CuAl2 (Fm-3m), on the lattice of PtAl2
functional: WC+SOC
density of electronic states g(E) within roughly 0.2 eV on either side of the Fermi level: 0.302 states/eV per atom
mean Fermi velocity ⟨v<sub>F</sub>⟩: 11.05 10⁵ m/s

ordered W<sub>0.5</sub>Mo<sub>0.5</sub> (Ama2, no. 40), (010) plane strained biaxially by -0.8%
functional: DFT (PBEsol)
density of electronic states g(E) within roughly 0.2 eV on either side of the Fermi level: 0.419 states/eV per atom
strain energy: 3.222 meV per atom
mean in-plane normal stress in the tension-positive convention: -3.933 GPa

Re1 Se3 Ta1 Te1 (P3m1, no. 156)
functional: SCAN
density of electronic states g(E) within roughly 0.2 eV on either side of the Fermi level: 0.777 states/eV per atom
largest local magnetic moment (spin contribution): 0.000 μB

Ca1 Fe2 P2 (I4/mmm, no. 139), pressure: 2.5 GPa
functional: DFT (PBE)
density of electronic states g(E) within roughly 0.2 eV on either side of the Fermi level: 0.416 states/eV per atom

As3 I3 Sb4 (Cm, no. 8), [001] axis strained uniaxially by +3%
functional: DFT-LDA
density of electronic states g(E) within roughly 0.2 eV on either side of the Fermi level: 0.187 states/eV per atom

Ge3 Ni1 Pd5 (Amm2, no. 38), [010] axis strained uniaxially by +3.6%
functional: DFT (PBEsol)
density of electronic states g(E) within roughly 0.2 eV on either side of the Fermi level: 0.242 states/eV per atom
strain energy: 5.462 meV per atom
longitudinal stress in uniaxial tension (+) or compression (−): 3.255 GPa

Mo2 Re1 S8 W1, 2D slab, under an in-plane biaxial strain of +2.4%
functional: RPBE
density of electronic states g(E) within roughly 0.2 eV on either side of the Fermi level: 0.294 states/eV per atom

Cu1 Mn1 Te2 (P-3m1, no. 164), shear strain of +4.5% between the [11-20] and [0001] directions
functional: DFT (PBEsol)
density of electronic states g(E) within roughly 0.2 eV on either side of the Fermi level: 0.495 states/eV per atom
mean Fermi velocity ⟨v<sub>F</sub>⟩: 4.710 10⁵ m/s
spin polarisation of the electronic states near the Fermi level: 18.21 %
largest local magnetic moment (spin contribution): 3.719 μB

Hf1 S4 V1 (P-4m2, no. 115)
functional: TPSS
density of electronic states g(E) within roughly 0.2 eV on either side of the Fermi level: 0.540 states/eV per atom
spin polarisation of the electronic states near the Fermi level: 77.54 %
largest local magnetic moment (spin contribution): 1.376 μB

Se4 Sn1 Ta1 (P-3m1, no. 164)
functional: optB88-vdW
density of electronic states g(E) within roughly 0.2 eV on either side of the Fermi level: 0.400 states/eV per atom

Cr1 N2 Ta1 (P3m1, no. 156)
functional: DFT (PBE)
density of electronic states g(E) within roughly 0.2 eV on either side of the Fermi level: 0.476 states/eV per atom
mean Fermi velocity ⟨v<sub>F</sub>⟩: 3.605 10⁵ m/s
spin polarisation of the electronic states near the Fermi level: 1.68 %
largest local magnetic moment (spin contribution): 1.646 μB

Al2 C1 S1 (R-3m, no. 166), [1-100] axis strained uniaxially by -1%
functional: DFT (PBE)
density of electronic states g(E) within roughly 0.2 eV on either side of the Fermi level: 0.038 states/eV per atom
strain energy: 1.311 meV per atom
longitudinal stress in uniaxial tension (+) or compression (−): -3.390 GPa

ordered Ga<sub>0.5</sub>Al<sub>0.5</sub> (R-3m, no. 166), (10-10) plane strained biaxially by -3%
functional: DFT (PBEsol)
density of electronic states g(E) within roughly 0.2 eV on either side of the Fermi level: 0.373 states/eV per atom
mean in-plane normal stress in the tension-positive convention: -2.029 GPa

CuBr2 (C2/m), +1.6% biaxial strain in the (001) plane, other dimensions held
functional: DFT-LDA
density of electronic states g(E) within roughly 0.2 eV on either side of the Fermi level: 0.713 states/eV per atom
mean Fermi velocity ⟨v<sub>F</sub>⟩: 3.282 10⁵ m/s

ordered In<sub>0.5</sub>Ga<sub>1.5</sub>NAs (Pm, no. 6), [010] axis strained uniaxially by +1%
functional: WC
density of electronic states g(E) within roughly 0.2 eV on either side of the Fermi level: 0.123 states/eV per atom
strain energy: 0.570 meV per atom
longitudinal stress in uniaxial tension (+) or compression (−): 0.947 GPa

ordered Ge<sub>0.5</sub>Si<sub>0.5</sub>SbCl (Pmm2, no. 25)
functional: DFT-LDA
remark: doubtful
density of electronic states g(E) within roughly 0.2 eV on either side of the Fermi level: 0.347 states/eV per atom